Task: estimate the r²SCAN result for CaEu2(PO4)2 in R-3m (remark: the magnetic order is undecided).
Answer: net magnetic moment 1.08 μB/atom

Task: estimate the HSE06 result for ilmenite-type zinc metasilicate.
Answer: net magnetic moment 0.00 μB/atom

Task: estimate the PBE result for Np3Ru2Hg in No. 123.
Answer: net magnetic moment 1.07 μB/atom

Q: What does HSEsol give for LaCu(CN2)S in Cmcm?
A: The calculated least direct gap is 2.04 eV and the density is 4.02 g/cm³.

Q: What does r²SCAN give for SrPaCu10 in No. 160?
A: The volume is 14.8 Å³/atom.

Task: estimate the r²SCAN result for α-Ga4GeO8.
Answer: net magnetic moment 0.00 μB/atom

Task: estimate the HSEsol result for Cs2PdI2Br4 in No. 139.
Answer: calculated band gap 0.90 eV

Task: estimate the HSE06 result for LaB4N5 in No. 4.
Answer: calculated band gap 3.54 eV

Q: What does r²SCAN give for VNiB in No. 189?
A: The net magnetic moment is 0.00 μB/atom.

Task: estimate the G0W0@r²SCAN result for LiBa2B5O10 in No. 11.
Answer: calculated excess of the least direct gap over the band gap by G0W0, before the exciton 0.29 eV

Q: What does r²SCAN give for NaLiS in Pnma?
A: The electronic permittivity by r2SCAN is 3.69.

Q: What does r²SCAN+rVV10 give for technetium(III) bromide in No. 193?
A: The calculated band gap is 0.09 eV.

Q: What does r²SCAN+U give for Li4Fe3F12 in No. 149?
A: The volume is 10.3 Å³/atom.

Q: What does PBE give for La2ErO3(BO3) in C2/m?
A: The formation energy is -3.24 eV/atom.

Q: What does HSE06 give for low-temperature lithium orthoarsenate?
A: The calculated band gap is 6.54 eV.

Task: estimate the r²SCAN result for Si7O5(BO3)6 in No. 1.
Answer: net magnetic moment 0.00 μB/atom

Q: What does r²SCAN+rVV10 give for TaSCl in No. 160?
A: The net magnetic moment is 0.00 μB/atom.

Task: estimate the r²SCAN result for sodium tetrahydridogallate in No. 63.
Answer: calculated band gap 5.33 eV

Task: estimate the r²SCAN with spin-orbit coupling in second variation result for Sr2MnI2F4 in No. 139.
Answer: orbital moment of the most magnetic atom in r2SCAN 0.000 μB

Q: What does r²SCAN give for W2CoP2 in No. 115?
A: The calculated band gap is 0.00 eV.

Task: estimate the r²SCAN result for MnCoIrSi in No. 11.
Answer: density 11.21 g/cm³, energy above competing phases 39 meV/atom, cohesive energy 5.46 eV/atom and states at Fermi level 0.26 per eV per atom

Task: estimate the HSE06 result for barium zirconium selenide in No. 62.
Answer: calculated least direct gap 1.35 eV

Task: estimate the r²SCAN result for AgAl5S8 in No. 216.
Answer: density 3.20 g/cm³, energy above competing phases 27 meV/atom and cohesive energy 4.29 eV/atom
Measurements on Ag0.5Al2.5S4 (alloy, spinel, Fd-3m) find a density of 3.26 g/cm³ (X-ray density).

Task: estimate the r²SCAN result for CaAu6Bi2 in No. 156.
Answer: net magnetic moment 0.00 μB/atom

Q: What does r²SCAN give for VPd2Be2 in No. 99?
A: The volume is 11.8 Å³/atom.

Q: What does r²SCAN+D4 give for RhO(OH) in Pmn21?
A: The net magnetic moment is 0.00 μB/atom.

Q: What does r²SCAN give for KCu(NO3)2 in R-3?
A: The density is 2.93 g/cm³, the energy above competing phases is 102 meV/atom and the cohesive energy is 3.79 eV/atom.

Q: What does r²SCAN+U give for barium monoferrite in No. 162?
A: The density is 4.68 g/cm³.
When BaFe2O4 (hexagonal, P63/mmc) is measured, the density is 4.78 g/cm³ (298 K, X-ray).

Task: estimate the HSE06 result for CsYCdS3 in R3m.
Answer: calculated least direct gap 3.26 eV

Task: estimate the r²SCAN result for V6GaSi in No. 200.
Answer: volume 13.1 Å³/atom

Task: estimate the r²SCAN, fully quasi-harmonic result for TlUO3 in No. 221.
Answer: mean linear thermal expansion at 300 K in the full quasi-harmonic approximation by r2SCAN 6.8 10⁻⁶/K

Q: What does r²SCAN give for LuBiTa2O8 in No. 82?
A: The density is 9.59 g/cm³, the energy above competing phases is 50 meV/atom and the cohesive energy is 6.70 eV/atom.